When interstitial oxygen in amorphous indium gallium zinc oxide (In:Ga:Zn = 1:3:6) (at a site where it rests at charge 0 as a peroxide ion, with O bonded to Ga at 1.92 Å, Zn at 2.02 Å, and O bonded to Zn at 2.05 Å, Zn at 2.06 Å, In at 2.65 Å, Fermi level at the conduction band minimum, against ½O2) is calculated with HSE (remark: a learned potential made the glass; not checked against measurements, and a related check on crystals missed; one site in one model), the formation energy (charge 0) is 1.18 eV and the formation energy (charge -2) is -1.09 eV.

When cyclo[C(CH(CH3)2)CH2CH2CH(CH3)CH2CH2] adsorbed on Ru(10-15) is calculated with optB88-vdW//rev-vdW-DF2 (remark: the same calculation in rev-vdW-DF2 missed its lab check), the formation energy (against CH4(g) and H2(g)) is 5.35 eV.

When Ta(HI)NI2 adsorbed on the nitrogen-terminated (10-11) face of epsilon-phase TaN is calculated with rev-vdW-DF2 (remark: this method missed its lab check; some starts fell apart, so it may be short-lived), the formation energy (against Ta(s), HI(g), NH3(g) and H2(g)) is -6.04 eV.

When the nitrogen-on-oxygen substitutional defect in amorphous indium-gallium-zinc oxide (In:Ga:Zn molar ratio of 1:4:1) (former O site (originally Zn/Zn/Ga/In neighbors at 1.96/1.98/2.02/2.17 Å), EF at CB edge, vs. 1/2 N2 and 1/2 O2) is calculated with HSE (remark: a learned potential made the glass; not checked against measurements, and a related check on crystals missed; one site in one model), the formation energy (charge -1) is 3.54 eV.

We ran HSE on F interstitial in amorphous In-Ga-O (In:Ga = 1:1) (mean over 3 sites with 2 Ga around the defect's anion, Fermi level at the conduction band minimum, against ½F2) (remark: a learned potential made the glass; not checked against measurements) and found that its formation energy (charge -1) is -2.90 eV.

We ran RPBE//rev-vdW-DF2 on c-CCH(O)CH2CH2CCHCHCH/Rh(111) (remark: the same calculation in rev-vdW-DF2 missed its lab check) and found that its formation energy (against H2O(g), CH4(g) and H2(g)) is 10.57 eV.

When a peroxide-type STH defect (q = +2) in a-InGaZnO (In/Ga/Zn = 5/1/3) (arithmetic mean over sites at the VB maximum, EC − EF = 0, reference: pristine film) is calculated with HSE (remark: a learned potential made the glass; not checked against measurements, and a related check on crystals missed), the formation energy (charge +2) is 2.52 eV.

We ran HSE on an interstitial N2 molecule in amorphous Ga2O3 (mean over sites beside voids, Fermi level at the conduction band minimum, against N2 gas) (remark: a learned potential made the glass; not checked against measurements; without dispersion) and found that its formation energy (charge 0) is 1.13 eV.

When AlH(N(CH3)3) adsorbed on Al-terminated θ-CuAl2(001) is calculated with optB88-vdW//rev-vdW-DF2 (remark: the same calculation in rev-vdW-DF2 missed its lab check), the formation energy (against Al(s), CH4(g), NH3(g) and H2(g)) is 1.50 eV.

We ran rev-vdW-DF2 on SiCH3/PtSi(011), Si-terminated, axes b < a < c (remark: this method missed its lab check) and found that its formation energy (against CH4(g), SiH4(g) and H2(g)) is -0.21 eV.

When interstitial oxygen in amorphous indium gallium zinc oxide (In:Ga:Zn = 4:1:1) (at a site where it rests at charge 0 as a peroxide ion, with O bonded to Ga at 1.89 Å, In at 2.26 Å, and O bonded to Zn at 1.98 Å, In at 2.21 Å, Ga at 2.21 Å, Fermi level at the conduction band minimum, against ½O2) is calculated with DD-PBE0 (remark: a learned potential made the glass; not checked against measurements, and a related check on crystals missed; one site in one model), the formation energy (charge 0) is 1.21 eV.

When the WHO2Cl/W(110) adsorption system is calculated with RPBE//rev-vdW-DF2 (remark: the same calculation in rev-vdW-DF2 missed its lab check; some starts fell apart, so it may be short-lived), the formation energy (against W(s), HCl(g), H2O(g) and H2(g)) is -2.67 eV.